hybrid DFT (HSE06) run on CaRhMnSi2 (I-4m2) (remark: doubtful) finished: formation energy = -0.68 eV/atom
hybrid DFT (HSE06) run on Y2Cu2In (Immm) finished: formation energy = -0.41 eV/atom
r2SCAN+D3(BJ) run on CsLi2Sb (Pmmn) finished: formation energy = -0.71 eV/atom
hybrid DFT (HSE06) run on Cd2Mg3ZnO6 (P1) finished: formation energy = -1.93 eV/atom
hybrid DFT (HSE06) run on NbWGeC3 (P3m1) finished: formation energy = 0.45 eV/atom
DFT (PBEsol) run on Hg6S5Se (R3m) finished: formation energy = -0.20 eV/atom
DFT (r2SCAN) run on Be2Si2P3Sb (C2) finished: formation energy = -0.28 eV/atom
MACE-MPA-0 (machine-learned potential) run on CsNaMgO2 (C2/c) finished: formation energy = -1.83 eV/atom